Calculated properties

crystal; symmetry; case; theory; remark; result
gas-phase ligand-exchange reaction GaF₃ + SiH₂I₂ → GaF₂I + SiH₂FI; -; -; CCSD(T)//ωB97X-D3(BJ); not checked against measurements; 298 K reaction enthalpy -104.7 kJ mol⁻¹
bare Cu(111); -; "surface Cu atom (bonded to 9 Cu, and to Ga of the adsorbate; level with the adsorbate-free surface's top heavy atom; one of 2 alike) beside reacted GaI3 (split into GaI (on Cu) and 2 × I (on Cu)), coverage 1.14 per nm²"; r²SCAN ΔSCF on r²SCAN+rVV10 geometries; "its lab check passed, but had no case like this; other products may be lower"; "Cu 2p3/2 BE (vs. EF, one-point calibration to experiment) 932.94 eV; Cu 2p3/2 core-level shift with respect to the substrate line 0.14 eV; initial-state Cu 2p3/2 chemical shift referenced to the substrate signal 0.10 eV; final-state component of the Cu 2p3/2 CLS (referenced to the substrate line) 0.04 eV"
AlN; -; Ti-for-Al substitution adjacent to an O-for-N substitution (Ti_Al–O_N), charge 0, spin 1, about Cs symmetry, nucleus: Al with 4 N at 1.85 to 1.90 Å, 3.19 Å from the atom with the most spin; PBEsol on HSE06 geometries; -; "²⁷Al quadrupolar coupling constant -3.68 MHz; integrated spin magnetization in the atom's Voronoi volume 0.020 electrons"
clean (010)-oriented NiSi surface (Pnma convention, b shorter than a and c); -; N atom (bonded to 2 C and Ta, and to Ni of the surface) of intact adsorbed Ta(NMe2)5, coverage 0.44 per nm²; r²SCAN ΔSCF on r²SCAN+rVV10 geometries; "not checked against measurements; the thin slab distorts; the surface is metastable, as it has a lower form; at best metastable, as a reacted form is lower"; "core-level N 1s binding-energy shift (relative to N bonded to 2 C and Ta in gaseous Ta(NMe2)5, a mean over 5 such atoms, after adding the adsorbate-free surface's work function) 0.38 eV; initial-state part of the N 1s shift (relative to N bonded to 2 C and Ta in gaseous Ta(NMe2)5, a mean over 5 such atoms, after adding the adsorbate-free surface's work function) 2.19 eV; final-state (screening) part of the N 1s shift (relative to N bonded to 2 C and Ta in gaseous Ta(NMe2)5, a mean over 5 such atoms, after adding the adsorbate-free surface's work function) -1.81 eV"
shorted FeCAP made of (001)-oriented Pca21 Hf₀.₅Zr₀.₅O₂ and (100)-oriented, oxygen-terminated RuO₂ electrodes; -; 8 cation planes thick, ordered alloy, rutile RuO2 strained to fit the film, abrupt single-domain model, polarization counted from cubic fluorite, with 1/2 H added for each outermost cation at its top interface, polarized toward the top interface; TASK on r²SCAN+rVV10 geometries; "the same calculation in HSE06 missed its lab check; an electrode reconstructed; sensitive to spin"; "n-type SBH (polarization away from the interface) 4.17 eV; electron injection barrier at the electrode to which the polarization points 2.66 eV; hole barrier Φh at the interface with negative bound polarization charge 1.16 eV; hole injection barrier at the electrode to which the polarization points 2.67 eV"
the aqueous cleavage of the Ge-Ge bond of Ge(GeH3)2(OH)-GeH3 (a cluster model of germanium) by water (helped by H3PO4); -; 3 further explicit waters, etchant at 1 mol/L, direct path with no adduct; r²SCAN-D4/SMD//B3LYP-D4; "this method missed its lab check; the change with temperature is unreliable; ωB97M-V's barriers for Ge and SiGe are far above those from measured etch rates"; "decadic logarithm of the Eyring–Polanyi rate per bond in s⁻¹ at 80 °C with etchant at 1 mol dm⁻³ -9.5; decadic logarithm of the Eyring–Polanyi rate per bond in s⁻¹ at 160 °C with etchant at 1 mol dm⁻³ -7.2"
the reaction CH3CH2CH2C* → CH3CH2CHC* + H* on Si/Ti-terminated C54-TiSi2(131) (axes a < b < c); -; -; harmonic transition-state theory on r²SCAN+rVV10//rev-vdW-DF2; the same calculation in rev-vdW-DF2 missed its lab check on barriers; "log₁₀ of the forward rate constant kf (s⁻¹) at 200 °C 6.8; log₁₀ of the forward rate constant kf (s⁻¹) at 300 °C 8.0; log₁₀ of the forward rate constant kf (s⁻¹) at 400 °C 8.9; 300 °C reverse rate constant per site at unit coverages, log10(k/s⁻¹) 9.1"
uncovered (110) face of molybdenum; -; "O atom (bonded to C, and to Mo of the surface; one of 2 alike) of intact adsorbed dicobalt hexacarbonyl tert-butylacetylene, coverage 0.65 per nm²"; RPBE ΔSCF on r²SCAN+rVV10 geometries; "its lab check passed, but had no case like this; partly dissociated, with a bond stretched by over 18%"; O 1s BE (vs. EF, one-point calibration to experiment) 530.74 eV
a-InGaZnO (In:Ga:Zn = 3:1:1); -; "O atom (bonded to 2 In, 1 Ga and 1 Zn; 3.47 Å from the defect) at an O vacancy holding two H (charge +2; as one H on metal and a hydroxyl; the missing O was bonded to 4 In; nearest metals In at 2.1 Å, In at 2.5 Å, In at 2.6 Å, In at 3.1 Å and In at 3.7 Å)"; r2SCAN; "not checked against measurements; a learned potential made the glass; without the cell's charged background, about 0.2 eV higher per unit of positive charge; with the core hole its sign may differ"; "initial-state O 1s binding energy relative to the average for oxygen in the defect-free film 0.50 eV; initial-state chemical shift of the O 1s XPS binding energy from the same atom's defect-free value -0.14 eV"
HCOOH* → CHOH* + O* on Cp-precovered Ru(0001) (1.9 Cp/nm²); -; 1.59 nm² cell; r²SCAN+rVV10//rev-vdW-DF2; the same calculation in rev-vdW-DF2 missed its lab check on clean surfaces' barriers; forward barrier Ea,fwd, referenced to the adsorbed reactant 0.69 eV
amorphous indium gallium oxide with an atomic In:Ga ratio of 1:2; -; "O atom (neighbours Ga at 1.82 Å (which has 4 O), Ga at 1.84 Å (4 O); 3.78 Å from the defect) at an O vacancy (charge 0; the missing O was bonded to 2 In and 1 Ga; nearest metals In at 1.6 Å, Ga at 1.8 Å, In at 2.7 Å, Ga at 3.0 Å and Ga at 3.3 Å), 1 eV broadening, energy scale calibrated to ZnO's measured peak"; r²SCAN with half a core hole; "not checked against measurements; a learned potential made the glass"; "O K-edge XANES peak height (absolute cross section, peak 1 of 2) 1.22 Mb; absolute height of the 2nd of 2 peaks in the oxygen K-edge absorption spectrum 0.45 Mb"
monoclinic HfO₂; P2₁/c, no. 14; N interstitial adjacent to a Ti-for-Hf substitution (Nᵢ–Ti_Hf), net spin 1 μB at charge -2 and 0 μB at charge -3, in a metastable form at charge -2; HSE06; "one charge is never the lowest (negative U); the same atoms are lower as another defect; such energies were too low in their lab check"; "vertical optical emission energy, conduction band to defect, charge -2 before capture 1.24 eV; vertical photoionization energy for electron emission from charge state -3 4.70 eV"
a 2-atom Co cluster on Ge(100)-(2×1), with one H on each dimer atom; -; lowest form found, including any reaction with the surface; PBEsol; "the same calculation in r2SCAN+rVV10 missed its lab check; an atom lies within the surface; includes the cost of raising sunken adatoms to the surface; it reacts with the surface, and a lower structure may well be missing"; Eb = [n E_adatom/slab − E_cluster/slab − (n − 1) E_slab]/n 0.44 eV
bixbyite In₂O₃; -; N-for-O substitution (N_O), net spin 1 μB at charge 0 and 0 μB at charge -1; HSE06; such values missed their lab check; "reorganisation energy λ for q = 0, starting at the q = -1 equilibrium geometry 0.92 eV; Huang-Rhys parameter for charge state 0, from the relaxed geometry of charge state -1 27; effective phonon energy ħΩ in charge state 0, along the 0/-1 configuration coordinate 29 meV; reorganisation energy λ for q = -1, starting at the q = 0 equilibrium geometry 1.11 eV; Huang-Rhys parameter for charge state -1, from the relaxed geometry of charge state 0 27; effective phonon energy ħΩ in charge state -1, along the 0/-1 configuration coordinate 37 meV"
H-covered Si(100)-p(2×1) with all dimers doubly occupied (one H per dimer Si); -; "C atom (in C9H17N2Zr; bonded to 3 H and N; one of 4 alike) of the adsorbed product of the step Si-H* + ZrCp(NMe2)3 → Si-Zr(C5H5)(NMe2)2* + HNMe2, coverage 0.85 per nm²"; r²SCAN ΔSCF on r²SCAN+rVV10 geometries; "its lab check passed, but had no case like this; the product may have lower forms"; BE(C 1s) relative to E_vac of the surface prior to adsorption (single-line experimental calibration) 290.56 eV
Ca2Pt2Cd; Immm; (010) top surface, current in that plane and perpendicular to [100], single crystal with fully diffuse surfaces; r²SCAN + a Boltzmann size-effect model; "not checked against measurements; its bulk resistivity comes from a calculation that missed its lab check"; "295 K resistivity of a square nanowire, 5 nm × 5 nm cross-section 49.2 μΩ-cm; 295 K resistivity of a square nanowire, 10 nm × 10 nm cross-section 31.2 μΩ-cm; 295 K resistivity of a square nanowire, 20 nm × 20 nm cross-section 22.0 μΩ-cm"